We ran r²SCAN+rVV10 on a zero-bias MIM junction of FE HfO2(001) (Pca2_1) with Mo(110) on both sides (8 cation planes thick, bcc Mo strained to fit the film, abrupt single-domain model, polarization counted from cubic fluorite, with 1/2 O added for each outermost cation at its top interface, polarized away from the top interface) (remark: not checked against measurements) and found that its fraction of the bulk out-of-plane polarization retained at the center of the film is 109 %. When a shorted capacitor of polar (Pca21) Hf0.5Zr0.5O2 (001) on Ti-ended TiN(111) and under RuAl(110) (8 cation planes thick, ordered alloy, rock-salt TiN and CsCl-type RuAl strained to fit the film, abrupt single-domain model, polarization counted from cubic fluorite, polarized toward the top interface) is calculated with r²SCAN+rVV10 (remark: not checked against measurements), the fraction of the bulk out-of-plane polarization retained at the center of the film is 113 %. When a zero-bias MIM junction of FE Hf0.5Zr0.5O2(001) (Pca2_1) with W(110) on both sides (N = 8 cation planes, ordered solid solution, bcc W coherently strained to the film, abrupt single-domain slab, P measured from cubic Fm-3m fluorite, one monolayer of Pt in place of the top electrode's first plane, polarized away from the top interface) is calculated with r²SCAN+rVV10 (remark: not checked against measurements; an electrode reconstructed), the fraction of the bulk out-of-plane polarization retained at the center of the film is 96 %. When a shorted capacitor of wurtzite Al0.67Sc0.33N (0001) on Pt(111) and under Nb-ended NbN(111) (8 cation planes thick, ordered alloy with zigzag chains of the rarer cation, fcc Pt and rock-salt NbN strained to fit the film, abrupt single-domain model, polarized away from the top interface) is calculated with r²SCAN+rVV10 (remark: not checked against measurements; the top electrode is strained by up to 5.0%), the fraction of the bulk out-of-plane polarization retained at the center of the film is 105 %. When a short-circuited CoAl(110)/wurtzite Ga0.67Sc0.33N(0001)/CoAl(110) capacitor (8 cation monolayers, alloy ordered with zigzag chains of the minor cation, misfit taken up by straining the CsCl-type CoAl, atomically abrupt interfaces, no domain walls) is calculated with r²SCAN+rVV10 (remark: not checked against measurements; the electrode is strained by up to 6.6%), the fraction of the bulk out-of-plane polarization retained at the center of the film is 103 %. We ran r²SCAN+rVV10 on a zero-bias MIM junction of FE Hf0.5Zr0.5O2(001) (Pca2_1) with Mo(110) on both sides (8 cation planes thick, ordered alloy, bcc Mo strained to fit the film, abrupt single-domain model, polarization counted from cubic fluorite, with Hf in place of all the outermost cations at its top interface, polarized toward the top interface) (remark: not checked against measurements) and found that its fraction of the bulk out-of-plane polarization retained at the center of the film is 99 %. We ran r²SCAN+rVV10 on (001)-oriented polar orthorhombic Hf0.5Zr0.5O2 (space group Pca2_1) between short-circuited titanium-terminated TiN(111) electrodes (8 cation planes thick, ordered alloy, rock-salt TiN strained to fit the film, abrupt single-domain model, polarization counted from cubic fluorite, with 1/2 O removed and 1/2 F added for each outermost cation at its top interface, polarized toward the top interface) (remark: not checked against measurements) and found that its fraction of the bulk out-of-plane polarization retained at the center of the film is 97 %.